[PBEsol ΔSCF on r2SCAN+rVV10 geometries] β-Si3N4(0001) (6.0 NH2/nm², 6.0 NH/nm²), C atom (in C5H5Ni; bonded to H, 2 C and Ni; one of 2 alike) of the adsorbed product of the step N-H* + NiCp2 → N-Ni(C5H5)* + CpH, surface coverage 0.67 nm⁻² (remark: its lab check passed, but had no case like this; the product may have lower forms): binding energy Eb of the carbon 1s level with respect to the vacuum level of the surface without adsorbates (calibrated to one measured line) = 287.56 eV
[r2SCAN ΔSCF on r2SCAN+rVV10 geometries] clean α-Al2O3(1-102) surface, C atom (bonded to 3 H and O) of intact adsorbed MeOH, surface coverage 0.82 nm⁻²: binding energy Eb of the carbon 1s level with respect to the vacuum level of the surface without adsorbates (calibrated to one measured line) = 292.08 eV
[r2SCAN ΔSCF on r2SCAN+rVV10 geometries] silanol-terminated SiO2 (α-cristobalite, (101) face) with 4.9 single ≡Si–OH sites per nm², C atom (in a molecule with no bond to the surface; bonded to 3 H and N; one of 4 alike) of intact adsorbed SiH2(NMe2)2, surface coverage 0.61 nm⁻² (remark: its lab check passed, but had no case like this): binding energy Eb of the carbon 1s level with respect to the vacuum level of the surface without adsorbates (calibrated to one measured line) = 291.65 eV
[PBEsol ΔSCF on r2SCAN+rVV10 geometries] adsorbate-free Ta (110) facet, C atom (bonded to 3 H and C; one of 2 alike) of intact adsorbed iPrOH, surface coverage 0.81 nm⁻² (remark: at best metastable, as a reacted form is lower): C 1s core-level binding energy (CLBE, Fermi-level reference, aligned to one measured peak) = 285.33 eV
[HSE06 ΔSCF on r2SCAN+rVV10 geometries] surface-hydroxylated m-HfO2(001) (7.6 OH_br/nm²), C atom (bonded to 2 H, O and C) of intact adsorbed EtOH, surface coverage 0.95 nm⁻² (remark: its lab check passed, but had no case like this): binding energy Eb of the carbon 1s level with respect to the vacuum level of the surface without adsorbates (calibrated to one measured line) = 292.20 eV
[HSE06 ΔSCF on r2SCAN+rVV10 geometries] bare β-Ga2O3(010), C atom (in C2H5Zn; bonded to 3 H and C) of reacted ZnEt2 (split into C2H5Zn (on Ga and O) and C2H5 (on Ga)), coverage 0.73 per nm² (remark: its lab check passed, but had no case like this; the surface is metastable, as it has a lower form; other products may be lower): binding energy Eb of the carbon 1s level with respect to the vacuum level of the surface without adsorbates (calibrated to one measured line) = 290.61 eV
[RPBE ΔSCF on r2SCAN+rVV10 geometries] Mo(110)-(2×1) with 0.5 ML of O in threefold hollow sites, C atom (in C2H6In; bonded to 3 H and In; one of 2 alike) of the adsorbed product of the step InMe3 → InMe2* + Me*, surface coverage 0.89 nm⁻² (remark: its lab check passed, but had no case like this; the product may have lower forms): C 1s core-level binding energy (CLBE, Fermi-level reference, aligned to one measured peak) = 284.18 eV
[PBEsol ΔSCF on r2SCAN+rVV10 geometries] hydroxylated MgO(111) (13.1 bridging OH/nm²), C atom (in C5H7O2, which has no bond to the surface; bonded to 3 H and C; one of 2 alike) of reacted acetylacetone (enol) (split into C5H7O2 (with no bond to the surface) and H (on O)), surface coverage 1.09 nm⁻² (remark: other products may be lower): binding energy Eb of the carbon 1s level with respect to the vacuum level of the surface without adsorbates (calibrated to one measured line) = 288.63 eV